DFT results

transition-state theory on HSE06-D3(BJ)//r2SCAN+rVV10 run on a-SiO₂ with an OH site density of 4.1 sites/nm², reaction O-[C4H12NSi]* + MoOF4 → O-MoOF3* + [C4H12NSi]F at a full inhibitor layer of bis(dimethylamino)dimethylsilane (bound by SiMe2(NMe2)2 + H* → SiC4H12N* + C2H7N; 2.1 per nm²), 1.45 nm² slab cell, gas phase at 10 Pa (remark: not checked against measurements; one patch of a glass that a learned potential made; the slab has a lower form; with estimated vibrations) finished: log10 of the forward rate constant from the adsorbed state (s⁻¹) at 400 °C = -3.2
transition-state theory on HSE06-D3(BJ)//r2SCAN+rVV10 run on hydroxyl-covered (1̄11) face of monoclinic-phase HfO₂ with 2.3 singly coordinated and 2.3 bridging OH species per nm², reaction Hf(NMe2)4 → Hf(NMe2)3* + NMe2* (with further changes of bonds; Hf(NMe2)4 = tetrakis(dimethylamido)hafnium), 1.31 nm² slab cell, gas phase at 10 Pa (remark: r2SCAN+rVV10 missed its lab check on sticking probabilities; with estimated vibrations) finished: log10 of the forward rate constant from the adsorbed state (s⁻¹) at 250 °C = 5.2